First-principles data

We ran PBE on Ge incorporated on the In sublattice in cubic InN (1 in 16) and found that its lattice constant a is 5.006 Å, its ⟨d⟩ from the doped site to its 4 NNs is 1.931 Å and its atomic volume change ΔΩ/Ω_0 is -1.601 %.